Simulation summary

1. NaLaTe₂ (sodium lanthanum telluride) (R-3m): PET-MAD-S 1.6 (machine-learned potential) softest optical mode frequency at q = 0 (negative if unstable) 87.51 cm-1
2. NiCuIn4 (P4/mmm), at 1.5 GPa: HSE06 softest optical mode frequency at q = 0 (negative if unstable) 74.78 cm-1
3. Au₂WS₄ (gold tungsten sulfide) (I-42m): r²SCAN+rVV10 softest optical mode frequency at q = 0 (negative if unstable) 35.01 cm-1
4. VWB₂ (vanadium tungsten boride) (Amm2), at 10 GPa: PBEsol softest optical mode frequency at q = 0 (negative if unstable) 243.4 cm-1